DFT results

SiCl4 bound to hydroxylated monoclinic HfO2(-111), areal OH densities: terminal 2.3/nm², bridging 2.3/nm², associative (non-dissociative) adsorption at 0.76 nm⁻²
functional: r²SCAN+rVV10
remark: at best metastable, as a reacted form is lower in r2SCAN+rVV10
deformation energy of the surface: 1.40 eV
deformation energy of the adsorbate: 2.93 eV
interaction energy of the deformed adsorbate and surface: -5.65 eV
nonlocal dispersion term of the adsorption energy: -0.48 eV
zero-point energy change on adsorption: 0.03 eV
highest harmonic wavenumber of the adsorbate: 745 cm-1

SiO2/Si(001) (model 2), O vacancy (charge 0; 0.2 Å into the amorphous SiO2 from the interface; nearest its centre are Si at 1.3 Å, Si at 1.4 Å and O at 2.3 Å) in a stack
functional: PBEsol on HSE06 geometries
remark: atoms' shifts narrowly missed their lab check; one small model of the interface
initial-state Si 2p binding-energy shift caused by the defect (one atom 3.3 Å from the defect's centre, the higher in value of 2 sorts there): 0.17 eV
initial-state Si 2p binding-energy shift caused by the defect (one atom 3.4 Å from the defect's centre): 0.09 eV
initial-state O 1s binding-energy shift caused by the defect (one atom 3.7 Å from the defect's centre): -0.03 eV
initial-state Si 2p binding-energy shift caused by the defect (mean over 2 atoms 3.8 Å from the defect's centre): 0.02 eV
initial-state O 1s binding-energy shift caused by the defect (one atom 4.0 Å from the defect's centre, the lower in value of 2 sorts there): -0.08 eV
initial-state O 1s binding-energy shift caused by the defect (mean over 2 atoms 4.0 Å from the defect's centre, the higher in value of 2 sorts there): -0.01 eV

amorphous In-Ga-Zn oxide (In:Ga:Zn = 4:1:1)
functional: r2SCAN
remark: a learned potential made the glass
electronic dielectric constant: 4.29
density: 6.37 g/cm³

a-Ta2O5 (4.7 OH/nm²), reaction O-[C5H13O2Si]* + Hf(NMe2)4 → O-Hf(NMe2)3* + [C5H13O2Si]NMe2 (Hf(NMe2)4 = tetrakis(dimethylamido)hafnium) at a full inhibitor layer of trimethoxy(propyl)silane (bound by Si(nPr)(OMe)3 + H* → SiC5H13O2* + CH4O; 1.6 per nm²), cell footprint 1.27 nm², gas pressure set to 10 Pa
functional: transition-state theory on ωB97M-V//r²SCAN+rVV10
remark: not checked against measurements; an unconfirmed saddle; one patch of a glass that a learned potential made; other bonds change too; the separated products may be too high; the slab has a lower form; with estimated vibrations
log10 of the net rate per site in s⁻¹, ignoring competing reactions (150 °C): -16.4
log10 of the net rate per site in s⁻¹, ignoring competing reactions (250 °C): -14.6
log10 of the net rate per site in s⁻¹, ignoring competing reactions (350 °C): -13.3

amorphous SiO2 layer on beta-Ga2O3(010), O atom (bonded to 3 Ga at 1.83 to 1.93 Å; 5.3 Å into the β-Ga2O3 from the interface) in a stack
functional: HSE06
remark: one small model of the interface
intrinsic-atomic-orbital (IAO) charge of O (ground state): -0.76 e

gas-phase ion-pair formation e⁻ + ZnH(OMe) → ZnH⁻ + OCH3⁺ (rearranged) + e⁻
functional: r²SCAN-D4//ωB97X-D3(BJ)
remark: not checked against measurements
thermochemical threshold energy at 0 K: 10.19 eV

amorphous WO3, OH coverage 4.1 nm⁻² (native WOx model), reaction Ru(dmbd)(CO)3 → Ru(dmbd)(CO)2* + CO (Ru(dmbd)(CO)3 = tricarbonyl(2,3-dimethylbutadiene)ruthenium), cell footprint 1.46 nm², gas pressure set to 10 Pa
functional: transition-state theory on optB88-vdW//r²SCAN+rVV10
remark: r2SCAN+rVV10 missed its lab check on sticking probabilities; a lower path may exist; one patch of a glass that a learned potential made
log10 of the net rate per site in s⁻¹, ignoring competing reactions (150 °C): -8.1
log10 of the net rate per site in s⁻¹, ignoring competing reactions (250 °C): -6.8
log10 of the net rate per site in s⁻¹, ignoring competing reactions (350 °C): -5.8
log10 of the net rate per site in s⁻¹, ignoring competing reactions (450 °C): -5.1

C-decorated Σ3 (111)[1-10] STGB of BCC W, solute in interstitial positions, 1.44 per nm² of boundary area
functional: LAK + Landauer transport
remark: the same calculation in r2SCAN missed its lab check on pure metals' clean boundaries; may not be converged
specific resistance added to the clean boundary's: -0.11 fΩ m²
specific resistance: 1.56 fΩ m²
mean electron reflection probability: 53.5 %
Landauer conductance per area: 0.3425 ×10¹⁵ S/m²